Computed values

Sr3Ga3Si2SbO14 [P321] by PBEsol+D3(BJ) -> mean electronic dielectric constant ε$_∞$ 3.287, long-wavelength refractive index n$_∞$ averaged over polarisation directions 1.813
C3NH5Br [P-1], sheet, 1 layer by r2SCAN+rVV10 (remark: doubtful) -> direction-averaged hole mass m$_h$ (harmonic mean) 3.727 m_0